one-shot HSE06 on r2SCAN+rVV10 orbitals and geometries predicts that a free-standing (110) slab of tetragonal (P42/nmc) HfO2 with 2 cation layers (indexed with a = 3.6 Å, b = 3.6 Å, c = 5.2 Å, slab cell relaxed in plane at fixed symmetry, per-area values normalized to the as-cut area, no adsorbates) (remark: not checked against measurements) has an energy of the crystal that it was cut from relative to the bulk monoclinic (P21/c) phase of 155.5 meV per cation.